Computed values

Formula; Case; Method; Remark; Binding energy (positive if bound) relative to a free H atom (charge 0 before and after) [eV]; Binding energy (positive if bound) relative to a free H atom (Fermi level at the VBM of 4H-SiC) [eV]; Binding energy (positive if bound) relative to a free H atom (Fermi level at mid-gap of 4H-SiC) [eV]; Binding energy (positive if bound) relative to a free H atom (Fermi level at the CBM of 4H-SiC) [eV]
undercoordinated C site (three Si neighbors, one dangling bond) to which H has been added near the boundary between SiO2 and the polar planes of 4H-SiC (model 3); at a depth of 0.9 Å in 4H-SiC, measured from interface 2 between its C face (000-1) and SiO2; HSE06 hybrid DFT; "one site in one model; a lower structure may be missing; this method missed its lab check"; 4.48; 4.48; 4.48; 3.14